| crystal | case | functional | remark | result |
|---|---|---|---|---|
| amorphous In-Ga-Zn-O (In:Ga:Zn = 3:1:2) | O atom (bonded to 2 In and 2 Zn; 3.65 Å from the defect) at an O vacancy (charge +2; the missing O was bonded to 3 In and 1 Zn; nearest metals In at 2.4 Å, In at 2.5 Å, In at 2.6 Å, Zn at 2.8 Å and In at 3.5 Å) | r2SCAN meta-GGA | such values missed their lab check; a learned potential made the glass | ¹⁷O quadrupole coupling constant (C_Q) -2.35 MHz; quadrupole asymmetry parameter η 0.81 |
| a-GaZnO (Ga:Zn = 5:1) | O atom (bonded to 3 Ga at 1.84 to 1.95 Å), melt-quench model no. 2, without defects | r²SCAN with semicore states | such values missed their lab check; a learned potential made the glass | ¹⁷O quadrupole coupling constant (C_Q) 4.31 MHz |
| amorphous In-Ga-Zn-O (In:Ga:Zn = 4:1:1) | O atom (bonded to 2 In and 2 Zn; to 2 In and 1 Zn without the defect; 3.82 Å from the defect) at interstitial H (charge -1; as a hydroxyl; nearest metals Zn at 2.5 Å, In at 2.8 Å, In at 2.8 Å, Ga at 3.0 Å and Ga at 3.1 Å) | HSE06 on r²SCAN geometries | such values missed their lab check; a learned potential made the glass; it may ionize in a larger cell; metals trap two of the electrons, and in HSE06 such forms are almost never as stable as charge +1 | ¹⁷O quadrupole coupling constant (C_Q) 1.77 MHz |
| amorphous Ga2O3 | O atom (bonded to 3 Ga at 1.89 to 1.94 Å), defect-free, quenched sample 1 | r2SCAN meta-GGA | such values missed their lab check; a learned potential made the glass | ¹⁷O quadrupole coupling constant (C_Q) 5.55 MHz; quadrupole asymmetry parameter η 0.60 |
| low-density amorphous InGaZnO₄ (5.53 g/cm³) | O atom (bonded to 1 In and 2 Ga; 3.44 Å from the defect) at an O vacancy holding one H (charge +1; as H on metal; the missing O was bonded to 1 Ga and 2 Zn; nearest metals Ga at 1.7 Å, Zn at 2.0 Å, Ga at 3.0 Å, Zn at 3.1 Å and Ga at 3.7 Å) | LAK on r²SCAN geometries | such values missed their lab check; a learned potential made the glass | ¹⁷O quadrupole coupling constant (C_Q) 5.11 MHz |
| a-GaZnO (Ga:Zn = 1:2) | O atom (bonded to 4 Zn; 3.12 Å from the defect) at interstitial H (charge -1; as a hydroxyl; nearest metals Ga at 2.3 Å, Ga at 2.5 Å, Ga at 2.6 Å, Zn at 3.1 Å and Zn at 3.1 Å) | HSE06 on r²SCAN geometries | such values missed their lab check; a learned potential made the glass; metals trap two of the electrons, and in HSE06 such forms are almost never as stable as charge +1 | ¹⁷O quadrupole coupling constant (C_Q) 4.99 MHz |
| a-InZnO (In:Zn = 1:2) | O atom (bonded to 1 In and 3 Zn at 1.95 to 2.22 Å), melt-quench model no. 1, without defects | LAK on r²SCAN geometries | such values missed their lab check; a learned potential made the glass | ¹⁷O quadrupole coupling constant (C_Q) 2.03 MHz |
| a-InGaO (In:Ga = 3:1) | O atom (bonded to 3 In and 1 Ga; to 2 In and 1 Ga without the defect; 3.61 Å from the defect) at interstitial H (charge -1; as H on metal; nearest metals In at 1.7 Å, Ga at 2.3 Å, In at 3.0 Å, Ga at 3.2 Å and Ga at 3.2 Å) | HSE06 on r²SCAN geometries | such values missed their lab check; a learned potential made the glass; the structure isn't a minimum in HSE06; usually not the lowest form at this charge; includes a lasting rearrangement of the glass | ¹⁷O quadrupole coupling constant (C_Q) -3.17 MHz |